cubic Sc3BSn (Pm-3m, No. 221), under uniaxial strain of -2% in the [111] direction by PBE → E_strain 3.837 meV atom⁻¹, uniaxial stress (tension positive) -3.007 GPa